Calculated properties

(100) beta-lanthanum disulfide surface, 12.1 Å film by r²SCAN+D3(BJ)-ATM -> electron affinity (EA) 3.49 eV
monoclinic TlFeSe2 (C2/m) by PBEsol (remark: not the ground state; doubtful) -> density of electronic states g(E) within roughly 0.2 eV on either side of the Fermi level 0.600 states/eV per atom
ZrSn2Se6, P substituting for Se in a sheet, 1 in 24 by MS1 -> calculated max. energy gap near EF 0.440 eV, calculated gap between the highest occupied and lowest unoccupied levels 0.000 eV
hexagonal Zr6GeSb2 (P-62m) by BEEF-vdW -> density of electronic states g(E) within roughly 0.2 eV on either side of the Fermi level 0.446 states/eV per atom
Ru3Ni2Al5 (P2/m) by PET-OMat-S (machine-learned potential) -> formation energy from the elements -0.70 eV atom⁻¹
(11-20) rhombohedral Cs2K2HgSb2 surface (R-3m), 6.1 Å film by TM -> E_vac − E_VBM 2.37 eV
monoclinic Sc3In3Al2N8 (C2) by r2SCAN -> calculated max. energy gap near EF 2.446 eV, calculated gap between the highest occupied and lowest unoccupied levels 2.446 eV
(010) orthorhombic Ba2ZnAl2 surface (Immm), 6.8 Å film by HSE06 -> calculated Eg 0.00 eV
TiPdNiSn (F-43m), neutral Pd vacancy, 32-atom cell, from the pure elements by r2SCAN -> formation energy 0.73 eV
Rb2LiCrI6, thin film exposing the (10-10) face, about 14 Å thick (on the ordered crystal's own axes), with Cl for the outermost I by HSE03 -> magnetization M 0.30 Bohr magnetons per atom
α-tungsten monoboride (I41/amd) by SG4 (remark: doubtful: it includes the strain energy of another functional's geometry) -> formation energy from the elements -0.45 eV atom⁻¹ [experimental value: formation enthalpy -17 kcal/mol, or -0.369 eV/atom (298 K)]
GeSi2C3 (Cm) by PBE0 -> calculated Eg 1.90 eV
tetragonal Zr4NbZn3 (P4/mmm), Cr incorporated on the Nb sublattice (CrNb), 1 in 4 by MACE-MPA-0 (machine-learned potential) -> substitution energy 0.31 eV
GaAlS3 (Pnma), neutral Al-on-Ga antisite, 40-atom cell by GW (G0W0@PBE) -> calculated max. energy gap near EF 4.093 eV, calculated gap between the highest occupied and lowest unoccupied levels 4.093 eV
rhombohedral CdIn4Sb4S (R3m) by r²SCAN+D3(BJ)-ATM -> formation energy from the elements -0.30 eV atom⁻¹
La3Pt2CuIn3 (P-62m), (10-10) surface, 6.7 Å film by r2SCAN -> mean NN distance 2.860 Å, film thickness measured between the outermost atomic centers 5.225 Å, shortest interatomic distance 2.708 Å